Task: estimate the DFT (PBEsol) result for a (100)-oriented AsHfP surface (P4/nmm, #129) (d_slab = 14.3 Å).
Answer: calculated band gap 0.00 eV

Q: What does r2SCAN meta-GGA give for a Mo dopant on a Co site in CoNiSi (Pnma, #62) (site fraction 1/8)?
A: The substitution energy is 0.87 eV.

Task: estimate the DFT (PBEsol) result for NbSe4Y (I4_1/a, #88) (remark: doubtful: the cell is unstable against strain in DFT).
Answer: elastic constant C11 87.58 GPa, elastic constant C12 62.70 GPa, elastic constant C13 42.42 GPa, elastic constant C33 75.82 GPa and elastic constant C44 -1.42 GPa

Q: What does HSE12s give for AlB8InP6Sb4 (Pm, #6)?
A: The calculated band gap is 0.68 eV.

Q: What does mTASK give for a S dopant on a F site in Ag2FH2IO (P2_1, #4) (site fraction 1/4)?
A: The net spin moment of the cell is 0.998 μB and the largest spin moment on one atom is 0.361 μB.

Q: What does HLE17 give for a neutral missing Hf atom (site 1 of 3) in CrHf5N6 (P2/m, #10) (24-atom simulation cell)?
A: The density of states within about 0.4 eV of the Fermi level is 0.355 states/eV per atom, the spin polarisation near the Fermi level is 39.53 %, the net spin moment of the cell is 6.598 μB and the largest spin moment on one atom is 3.388 μB.

Task: estimate the HSE06 hybrid DFT result for a neutral missing Ga atom (next to 3 As and 1 P) in As2Ga5P3 (Imm2, #44) (50-atom simulation cell) (remark: doubtful).
Answer: net spin moment of the cell 1 μB

Task: estimate the AM05 result for a neutral B interstitial defect in AsHfRh (Pnma, #62) (24-atom simulation cell).
Answer: density of states within about 0.4 eV of the Fermi level 0.382 states/eV per atom